DFT results

With r2SCAN+rVV10, we obtain for the reaction AlMe2(OiPr) → AlMe(OiPr)* + Me* (dissociative adsorption) on clean (1̄11) face of m-HfO₂ (1.31 nm² cell) (remark: so low a frequency is only rough) a lower limit on νi of the TS imaginary mode of 173 cm-1.
With r2SCAN+rVV10, we obtain for the reaction OH* + AcOH → OAc* + H2O (surface group's replacement) on α-cristobalite SiO₂(101) with a single-silanol surface concentration of 4.9 × 10¹⁴ cm⁻² (1.63 nm² cell) (remark: so low a frequency is only rough) a lower limit on νi of the TS imaginary mode of 98 cm-1.
With r2SCAN+rVV10, we obtain for the etch step Br2(g) → Br (on a further Si) + Br (on a further Si), with the surface's Si-Si parted (the first reaction of Br2 near the Si-Si back bond of (*Si)SiF3; once the site has reacted with 2 F2) on F/Si(100)-(2×1) with F-Si-Si-F dimers (1.18 nm² cell) (remark: so low a frequency is only rough) a lower limit on the imaginary-mode frequency νi at the saddle point of 41 cm-1.
With r2SCAN+rVV10, we obtain for the etch step CF3I(g) → CF3 (on 1 Ge) + I (on 1 Ge) (CF3I breaking its C-I bond) on bare Ge(111), with adatoms and rest atoms (2×2) (1.66 nm² cell) (remark: so low a frequency is only rough) a lower limit on the imaginary-mode frequency νi at the saddle point of 153 cm-1.
Calculations on the etch step (*GeH)(*Si)2Si(OH) + HCl(g) → (*GeH)(*Si)2SiCl + H2O(g) (HCl replacing OH) on Si₀.₅Ge₀.₅(100) with each Si–Ge dimer capped by OH at Si and H at Ge, alternating sides along the row (at the Si that starts bonded to O at 1.66, Si at 2.35, Si at 2.36 and Ge at 2.47 Å, whose 1.66 Å bond breaks, 1.22 nm² cell) with r2SCAN+rVV10 (remark: one random arrangement of the alloy; so low a frequency is only rough) yield a lower limit on the imaginary-mode frequency νi at the saddle point of 58 cm-1.
With r2SCAN+rVV10, we obtain for the reaction N-SiH(NMe2)2* + NH3 + NH3 → N-SiH(NH2)(NMe2)* + HNMe2 + NH3 (co-reactant's ligand exchange; following N-H* + SiH(NMe2)3 → N-SiH(NMe2)2* + HNMe2; the grafted Si is bonded to one NH of the surface) on β-Si₃N₄(0001) with respective NH₂ and NH surface densities of 6.0 and 6.0 nm⁻² (1.50 nm² cell) (remark: so low a frequency is only rough) a lower limit on νi of the TS imaginary mode of 139 cm-1.
Calculations on the reaction O-H* + Si(NMe2)4 → O-Si(NMe2)3* + HNMe2 (first ligand exchange) on (0001) surface of α-Al₂O₃, hydroxylated with 15.3 bridging OH per nm² (1.37 nm² cell) with r2SCAN+rVV10 (remark: so low a frequency is only rough) yield a lower limit on νi of the TS imaginary mode of 158 cm-1.
With r2SCAN+rVV10, we obtain for the etch step *OH + *OH → *O + H2O(g) (H2O forming from OH and a neighbouring OH; once the site has reacted with 2 HF) on bare (001)-oriented monoclinic ZrO₂ surface (1.07 nm² cell) (remark: the surface is metastable, as it has a lower form; so low a frequency is only rough) a lower limit on the imaginary-mode frequency νi at the saddle point of 85 cm-1.